Calculated properties

Formula  Space group  Functional  Result
Sc5In3  P6_3/mcm, no. 193  r²SCAN  mean Sc Bader volume 15.1 Å³; mean In Bader volume 38.5 Å³
TmRu3B2  P6/mmm  r²SCAN  mean Tm Bader volume 14.2 Å³; mean Ru Bader volume 15.8 Å³; mean B Bader volume 7.9 Å³
Ba3Al2PuO8  P-3m1, no. 164  r2SCAN+U  mean Ba Bader volume 24.2 Å³; mean Al Bader volume 3.6 Å³; mean Pu Bader volume 15.4 Å³; mean O Bader volume 16.2 Å³
Y5Cu2Al  I4/mcm, no. 140  r²SCAN  mean Y Bader volume 20.0 Å³; mean Cu Bader volume 28.5 Å³; mean Al Bader volume 41.3 Å³